{"compound": "NbNi2Al", "space_group": "P4/mmm", "method": "PBEsol", "average DOS within approximately ±0.4 eV of the Fermi level [states/eV per atom]": 0.680}
{"compound": "Ge5Si3C6", "space_group": "Cm", "method": "r2SCAN", "average DOS within approximately ±0.4 eV of the Fermi level [states/eV per atom]": 0.098}
{"compound": "VMo", "space_group": "Fd-3m", "method": "WC", "average DOS within approximately ±0.4 eV of the Fermi level [states/eV per atom]": 0.878}
{"compound": "Sc8ZrN6", "space_group": "#148", "method": "r2SCAN", "average DOS within approximately ±0.4 eV of the Fermi level [states/eV per atom]": 0.355}
{"compound": "Sc2ZrO", "space_group": "#65", "method": "r2SCAN+rVV10", "average DOS within approximately ±0.4 eV of the Fermi level [states/eV per atom]": 0.840}
{"compound": "TiTaRu4Al2", "space_group": "#123", "system": "neutral Ti vacancy defect, 32-atom cell", "method": "SOGGA", "average DOS within approximately ±0.4 eV of the Fermi level [states/eV per atom]": 0.676}
{"compound": "Ta3Sn", "space_group": "P4/mmm", "system": "neutral Sn-on-Ta antisite (site 2 of 2), 32-atom cell", "method": "TASK", "average DOS within approximately ±0.4 eV of the Fermi level [states/eV per atom]": 0.526}
{"compound": "SrHf2N3", "space_group": "#71", "system": "neutral N vacancy defect (4-fold site), 30-atom cell", "method": "r2SCAN+SOC", "average DOS within approximately ±0.4 eV of the Fermi level [states/eV per atom]": 0.294}